| compound | space group | case | method | remark | electron effective mass [mₑ] |
|---|---|---|---|---|---|
| orthorhombic ScVO$_{4}$ | Cmcm, no. 63 | - | r²SCAN | - | 1.17 |
| AgZn2TlS4 | I-42m | - | GGA-PBEsol | - | 0.07 |
| tetragonal CsAgCdTe$_{2}$ | I$\bar{4}$m2, no. 119 | - | r²SCAN | - | 0.19 |
| La2GeI2 | R-3m | - | HISS | - | 0.41 |
| BaSrHfSe4 | Pm | - | BEEF-vdW | - | 0.66 |
| triclinic Mg$_{2}$AlGa$_{3}$S$_{4}$Se$_{4}$ | P1, no. 1 | - | GGA-PBEsol | - | 0.22 |
| orthorhombic BaSrCa$_{2}$Bi$_{2}$S | Fmm2, no. 42 | - | r²SCAN | - | 0.25 |
| rhombohedral HfS$_{2}$ | R$\bar{3}$m, no. 166 | two-dimensional crystal, 2 layers | r²SCAN+D3(BJ) | - | 0.44 |
| Sr4CaS5 | I4/mmm | - | BLYP | doubtful | 0.44 |
| monoclinic MgCu$_{2}$SiSe$_{3}$Te | Cm, no. 8 | - | r²SCAN+SOC | - | 0.16 |
| tetragonal Cs$_{2}$PbCl$_{2}$Br$_{2}$ | I4/mmm, no. 139 | - | r²SCAN | - | 0.34 |
| orthorhombic HgZn$_{2}$Te$_{3}$ | Imm2, no. 44 | - | LDA | - | 0.05 |
| tetragonal Ti₂Ni₂AlBi | I-42d | - | HSE | - | 0.55 |
| GaAlBAs3 | Imm2 | - | r²SCAN | doubtful | 0.18 |
| tetragonal CsLiCdTe$_{2}$ | I$\bar{4}$m2, no. 119 | - | LDA | - | 0.16 |
| orthorhombic FeOsIn$_{6}$ | Pmn2$_{1}$, no. 31 | - | GGA-PBEsol | doubtful: the gap is so narrow that the bands may be inverted | 0.70 |
| rhombohedral CsRb$_{3}$Gd$_{4}$Se$_{8}$ | R$\bar{3}$m, no. 166 | - | r²SCAN | - | 0.52 |
| tetragonal CaMgF$_{4}$ | P4/mmm, no. 123 | - | HLE16 | - | 0.86 |
| tetragonal LuAlH$_{5}$F | I4mm, no. 107 | - | PBEsol+D3(BJ) | - | 0.71 |
| Rb4GaI5 | I4 | - | MS-PBEl | - | 0.68 |
| tetragonal ThNAt | P4/nmm, no. 129 | two-dimensional crystal, 1 layer | rVV10 | - | 0.59 |
| monoclinic Lu$_{2}$TaNbO$_{8}$ | P2, no. 3 | - | GGA-PBEsol | - | 4.72 |
| tetragonal BaAl$_{2}$S$_{4}$ | P4/nbm, no. 125 | - | r²SCAN | - | 0.63 |
| rhombohedral SnZnSSe | R3m, no. 160 | - | LDA | doubtful | 0.14 |